Compound  Case  Functional  Remark  Result
In-Ga-Zn oxide (amorphous, 1:4:1 metal atomic ratio)  Ga atom (bonded to 4 O; 2.69 Å from the defect) at interstitial H (charge -1; as H on metal; nearest metals Zn at 1.6 Å, Ga at 1.8 Å, Ga at 2.7 Å, Ga at 3.4 Å and Ga at 3.4 Å)  LAK on r2SCAN geometries  such values missed their lab check; a learned potential made the glass; usually not the lowest form at this charge; the sign means little, as η is near 1  quadrupole coupling C_Q of ⁷¹Ga 12.0 MHz
In-Ga-Zn oxide (amorphous, 2:3:1 metal atomic ratio)  Ga atom (bonded to 4 O; 3.46 Å from the defect) at an O vacancy (charge +2; the missing O was bonded to 1 In, 2 Ga and 1 Zn; nearest metals Ga at 1.9 Å, Ga at 2.2 Å, Zn at 2.3 Å, In at 2.7 Å and Ga at 3.0 Å)  HSE06 on r2SCAN geometries  such values missed their lab check; a learned potential made the glass  quadrupole coupling C_Q of ⁷¹Ga -11.7 MHz
non-crystalline InGaZnO₄ formed by cooling at 270 kelvin per picosecond  Ga atom (bonded to 4 O at 1.81 to 1.91 Å) (the lower in coupling of 2 such), defect-free, quenched sample 6  LAK on r2SCAN geometries  such values missed their lab check; a learned potential made the glass  quadrupole coupling C_Q of ⁷¹Ga 12.5 MHz
amorphous In-Ga-Zn oxide (In:Ga:Zn = 2:1:1)  Ga atom (bonded to 4 O; 3.65 Å from the defect) at an O vacancy holding one H (charge +1; as H on metal; the missing O was bonded to 3 In and 1 Ga; nearest metals In at 2.0 Å, Ga at 2.0 Å, In at 2.7 Å, In at 3.3 Å and Ga at 3.6 Å)  HSE06 on r2SCAN geometries  such values missed their lab check; a learned potential made the glass  quadrupole coupling C_Q of ⁷¹Ga 18.9 MHz
Ga-Zn-O in the amorphous phase (Ga:Zn at. ratio 1:1)  Ga atom (bonded to 4 O; 3.22 Å from the defect) at interstitial H (charge -1; as a hydroxyl; nearest metals Zn at 2.3 Å, Ga at 2.3 Å, Ga at 2.5 Å, Ga at 3.2 Å and Zn at 3.3 Å)  r²SCAN  such values missed their lab check; a learned potential made the glass; it may ionize in a larger cell; metals trap two of the electrons, and in HSE06 such forms are almost never as stable as charge +1; includes a lasting rearrangement of the glass  quadrupole coupling C_Q of ⁷¹Ga 9.8 MHz; field-gradient asymmetry η 0.29
In-Ga-Zn oxide (amorphous, 5:1:3 metal atomic ratio)  Ga atom (bonded to 4 O; 2.79 Å from the defect) at an O vacancy (charge 0; the missing O was bonded to 2 In, 1 Ga and 1 Zn; nearest metals In at 1.6 Å, In at 2.0 Å, Zn at 2.5 Å, Ga at 2.8 Å and Zn at 3.6 Å)  r²SCAN  such values missed their lab check; a learned potential made the glass  quadrupole coupling C_Q of ⁷¹Ga 17.3 MHz; field-gradient asymmetry η 0.68
In-Ga-Zn oxide (amorphous, 2:2:1 metal atomic ratio)  Ga atom (bonded to 6 O at 1.90 to 2.13 Å), defect-free, quenched sample 8  r²SCAN  such values missed their lab check; a learned potential made the glass  quadrupole coupling C_Q of ⁷¹Ga -15.4 MHz; field-gradient asymmetry η 0.42
amorphous In-Ga-Zn oxide (In:Ga:Zn = 1:3:2)  Ga atom (bonded to 4 O at 1.82 to 1.87 Å), defect-free, quenched sample 2  HSE06 on r2SCAN geometries  such values missed their lab check; a learned potential made the glass  quadrupole coupling C_Q of ⁷¹Ga -6.9 MHz